Crystal; Symmetry; System; Theory; Remark; Result
Al4Ni2IrRh; Pmm2; -; MS-B86bl; -; computed band gap 0.00 eV
Zn2CdS2Se; P3m1; -; r²SCAN; -; cell volume per atom 22.5 Å³ per atom
ZnAt2; P-3m1; -; LDA (VWN); -; computed band gap 1.09 eV
KInO2; P63/mmc; -; PBEsol; -; ΔHf -1.64 eV/atom
CaReBr5Cl; P1; on the lattice of CaMnBr5Cl; r²SCAN+rVV10; -; "mean nearest-neighbour distance 2.507 angstrom; average of the 6 shortest interatomic distances from the Re site 2.497 angstrom"
SnLi2K2Te4; Fmm2; +2.4% biaxial strain parallel to (001); r²SCAN; -; "E(ε) − E(0) 4.712 meV atom⁻¹; average in-plane stress (tensile positive) 0.934 GPa"
PtCs2F4Cl2; I4/mmm; uniaxial strain ∥ [001]: -2%; r²SCAN; -; "lattice parameter along the a axis 7.074 angstrom; cell length c 8.143 angstrom; D_calc 4.954 g/cm³; mean nearest-neighbour distance 2.329 angstrom; shortest Cl–neighbor distance in the first coordination shell 2.315 angstrom; longest Cl–neighbour distance in the first coordination sphere 2.315 angstrom"
GaZnAgTi; Pmmm; -; PET-OMat-S (machine-learned potential); -; B0 100 GPa
Ga2Al2SbAs3; Pmm2; -0.75% biaxial strain parallel to (001); rSCAN; -; computed band gap 0.79 eV
LiCaP; P6_3/mmc; -; PBEsol; -; B0 53 GPa
NaH2SI; Pmma; -; PBEsol; without LO-TO splitting; highest phonon wavenumber at q = 0 (without LO–TO splitting) 2392 1/cm
RhIr7; Fm-3m; -; BLYP; -; "DOS near EF (about ±0.2 eV) 1.139 states/eV per atom; GH 172.2 GPa; Hill-averaged Young's modulus 429.4 GPa; C11 474.4 GPa; C12 187.4 GPa; C44 194.5 GPa"